At the r2SCAN+rVV10 on rescaled r2SCAN geometries level, Cl trapped at a vacancy of Ti in TiSi2 [Fddd] (Cl next to 4 Ti and 6 Si, one Si atom moved from its own site to a site of Ti) (remark: not checked against measurements) shows a binding energy of interstitial Cl to the vacancy (positive if they attract, without zero-point energy) of 2.72 eV and a binding energy of interstitial Cl to the vacancy (positive if they attract, with zero-point energy from r2SCAN) of 2.72 eV.
At the r2SCAN+rVV10 on rescaled r2SCAN geometries level, Cl bound to the Al vacancy in TiAl$_3$ [I4/mmm] (the lowest of the inequivalent Al sites, Cl next to 4 Ti and 8 Al) (remark: not checked against measurements) shows a binding energy of interstitial Cl to the vacancy (positive if they attract, without zero-point energy) of 5.03 eV and a binding energy of interstitial Cl to the vacancy (positive if they attract, with zero-point energy from r2SCAN) of 5.05 eV.
At the r2SCAN+rVV10 on rescaled r2SCAN geometries level, Cl trapped at a vacancy in Pt [Fm-3m] (Cl next to 9 Pt) (remark: not checked against measurements; run without spin, though r2SCAN would give the crystal moments; the small cell strains the interstitial, raising its energy) shows a binding energy of interstitial Cl to the vacancy (positive if they attract, without zero-point energy) of 3.48 eV and a binding energy of interstitial Cl to the vacancy (positive if they attract, with zero-point energy from r2SCAN) of 3.52 eV.
According to r2SCAN+rVV10 on rescaled r2SCAN geometries, Cl trapped at a vacancy of Mo in Mo3Al [Pm-3n] (Cl next to 3 Al and 6 Mo) (remark: not checked against measurements) has a binding energy of interstitial Cl to the vacancy (positive if they attract, without zero-point energy) of 6.03 eV and a binding energy of interstitial Cl to the vacancy (positive if they attract, with zero-point energy from r2SCAN) of 6.06 eV.
According to PBEsol on rescaled r2SCAN geometries, Cl bound to the N vacancy in ZrN [Fm-3m] (Cl next to 6 Zr and 12 N) (remark: not checked against measurements; the small cell strains the interstitial, raising its energy) has a binding energy of interstitial Cl to the vacancy (positive if they attract, without zero-point energy) of 5.82 eV and a binding energy of interstitial Cl to the vacancy (positive if they attract, with zero-point energy from r2SCAN) of 5.82 eV.
According to r2SCAN+rVV10 on rescaled r2SCAN geometries, Cl bound to the Sc vacancy in ScAl [Pm-3m] (Cl next to 1 Al and 4 Sc, one Al atom moved from its own site to a site of Sc) (remark: not checked against measurements) has a binding energy of interstitial Cl to the vacancy (positive if they attract, without zero-point energy) of 1.11 eV and a binding energy of interstitial Cl to the vacancy (positive if they attract, with zero-point energy from r2SCAN) of 1.12 eV.
According to r2SCAN, Cl trapped at a vacancy of Ru in RuSi [Pm-3m] (Cl next to 6 Si and 2 Ru) (remark: not checked against measurements; the small cell strains the interstitial, raising its energy) has a binding energy of interstitial Cl to the vacancy (positive if they attract, without zero-point energy) of 4.47 eV and a binding energy of interstitial Cl to the vacancy (positive if they attract, with zero-point energy) of 4.48 eV.
According to PBEsol on rescaled r2SCAN geometries, the Cl–vacancy complex in Cu [Fm-3m] (Cl next to 12 Cu) (remark: not checked against measurements; the small cell strains the interstitial, raising its energy) has a binding energy of interstitial Cl to the vacancy (positive if they attract, without zero-point energy) of 3.70 eV and a binding energy of interstitial Cl to the vacancy (positive if they attract, with zero-point energy from r2SCAN) of 3.73 eV.